Computed values

Within rVV10, a slab cut parallel to the (100) plane of indium antimonide (~12 Å thick, outermost Sb replaced by N) (remark: doubtful) is found to have a density of states within about 0.2 eV of the Fermi level of 0.342 states/eV per atom. Within PBEsol, a (001)-oriented surface of MnP-type cobalt monophosphide (d_slab = 13.7 Å) is found to have a density of states within about 0.2 eV of the Fermi level of 0.437 states/eV per atom.